First-principles data

When an O atom (bonded to 1 In and 2 Ga at 1.85 to 2.10 Å) in a-InGaZnO₄ at a low density of 4.75 g/cm³ (defect-free quenched configuration #1) is calculated with DFT-r2SCAN (remark: such values missed their lab check; a learned potential made the glass), the C_Q (e²qQ/h) of ¹⁷O is 6.05 MHz and the EFG asymmetry parameter η is 0.33.
We ran rev-vdW-DF2//r2SCAN+rVV10 on dichlorodimethylsilane adsorbed on a-SiO₂ with a surface OH coverage of 4.1 per nm² (supercell area of 1.45 nm²) (remark: not checked against measurements; one patch of a glass that a learned potential made; the slab has a lower form) and found that its non-dissociative adsorption energy (negative if bound) is -0.75 eV.
When a hydroxyl's O at an O vacancy holding two H (charge +2) in a-InGaO (In:Ga = 1:1) is calculated with r2SCAN ΔSCF (remark: a learned potential made the glass; some sites aren't minima in HSE06), the dispersion (1 s.d.) of oxygen 1s core-level shifts among 4 sites is 0.13 eV.
We ran DFT-r2SCAN on slip by 1/3[21̄1̄0] on the (011̄1) plane in HfB₂ (hafnium diboride) [No. 191] (slip between atomic layers separated by 1.43 Å) (remark: not checked against measurements) and found that its unstable stacking fault energy γ_usf with relaxation only normal to the slip plane is 4202 mJ/m², its position of the unstable stacking fault as a fraction of the slip vector (normal relaxation only) is 0.5 and its peak restoring shear stress from the GSFE curve, normal-only relaxation is 47.80 GPa.